DFT results

formula, symmetry, functional, calculated smallest same-k valence-to-conduction gap with SOC [eV]
MgN2H6I2, C2/m, r2SCAN+rVV10, 4.11
InHgAgBr4, C2/m, r2SCAN+rVV10, 2.31